Simulation summary

*SiHCl → *SiH + *Cl on NbSi2(10-12) (Si-terminated) / harmonic transition-state theory on rev-vdW-DF2 (remark: this method missed its lab check on barriers; the saddle is mainly another motion than the bond's breaking) / log10(kf/s⁻¹) at 200 °C 8.6 / log10(kf/s⁻¹) at 300 °C 9.3 / log10(kf/s⁻¹) at 400 °C 9.8 / log10 of the reverse rate constant in s⁻¹ at 300 °C, per site at unit coverages 5.1
surface reaction Ir(CH2CHCH2)3(ads) + H(ads) → Ir(CH2CHCH2)2(ads) + CH3CHCH2(ads) on Ir(111) / harmonic transition-state theory on r2SCAN+rVV10//rev-vdW-DF2 (remark: the same calculation in rev-vdW-DF2 missed its lab check on barriers; only an estimate, as no saddle converged) / base-10 logarithm of the per-site forward rate constant in s⁻¹ at 200 °C and unit coverages 4.4 / base-10 logarithm of the per-site forward rate constant in s⁻¹ at 300 °C and unit coverages 5.9 / base-10 logarithm of the per-site forward rate constant in s⁻¹ at 400 °C and unit coverages 7.0 / log10 of the reverse rate constant in s⁻¹ at 300 °C, per site at unit coverages -19.1
surface reaction CHCHCHC(CH)CHC(ads) + O(ads) → CCHCHC(CH)CHC(ads) + OH(ads) on Rh(111) / harmonic transition-state theory on rev-vdW-DF2 (remark: this method missed its lab check on barriers) / base-10 logarithm of the per-site forward rate constant in s⁻¹ at 200 °C and unit coverages -0.8 / base-10 logarithm of the per-site forward rate constant in s⁻¹ at 300 °C and unit coverages 1.7 / base-10 logarithm of the per-site forward rate constant in s⁻¹ at 400 °C and unit coverages 3.4 / log10 of the reverse rate constant in s⁻¹ at 300 °C, per site at unit coverages 2.4
N(CH3)3 loss from AlH3(N(CH3)3)* to give AlH3* + N(CH3)3* on cobalt (0001) / harmonic transition-state theory on optB88-vdW//rev-vdW-DF2 (remark: the same calculation in rev-vdW-DF2 missed its lab check on barriers; it probably has a faster way to split; no saddle, and the path may rise further) / log10(kf/s⁻¹) at 200 °C -2.3 / log10(kf/s⁻¹) at 300 °C 0.5 / log10(kf/s⁻¹) at 400 °C 2.5 / log10 of the reverse rate constant in s⁻¹ at 300 °C, per site at unit coverages 7.4 / log₁₀ of the surface reaction probability per collision from the gas phase at 300 °C 0.0